According to PET-OMAD-S (machine-learned potential), a Ge substitutional on C (site 1 of 6) in WNb2Si3C6 (#156) (1 in 24) has an energy of substitution of 2.95 eV.